formula; space group; experimental value; functional; result
NaMgBi; Pnma; -; PBE; "calculated density 4.94 g cm⁻³; energy relative to competing phases 13 meV/atom; cohesive energy Ec 2.10 eV/atom; DOS at the Fermi level 0.00 per eV per atom"
hafnium titanium oxide HfTi₂O; Cmmm, No. 65; -; r²SCAN; "calculated density 8.31 g cm⁻³; energy relative to competing phases -49 meV/atom; cohesive energy Ec 6.20 eV/atom; DOS at the Fermi level 0.48 per eV per atom"
Sr₃As₂S; P-62m, No. 189; -; PBE; "calculated density 4.02 g cm⁻³; energy relative to competing phases 118 meV/atom; cohesive energy Ec 3.63 eV/atom; DOS at the Fermi level 0.10 per eV per atom"
scandium iridium arsenide ScIrAs; P-62m, No. 189; -; r²SCAN; "calculated density 10.53 g cm⁻³; energy relative to competing phases 25 meV/atom; cohesive energy Ec 5.74 eV/atom; DOS at the Fermi level 0.53 per eV per atom"
Ba₂InSbO₆; Fm-3m, No. 225; Ba2InSbO6 (tetragonal): density 7.33 g/cm³; r²SCAN+rVV10; "calculated density 7.15 g cm⁻³; energy relative to competing phases -90 meV/atom; cohesive energy Ec 5.19 eV/atom"
DyBi2; Cmce; -; r²SCAN; "calculated density 10.62 g cm⁻³; energy relative to competing phases 96 meV/atom; DOS at the Fermi level 0.32 per eV per atom"
Cs-Pb-Bi compound CsPbBi; C222₁, No. 20; -; r²SCAN; "calculated density 6.87 g cm⁻³; energy relative to competing phases -50 meV/atom; cohesive energy Ec 2.35 eV/atom"
BaSrNiPoO₆; I-4, No. 82; -; r²SCAN+U; calculated density 7.14 g cm⁻³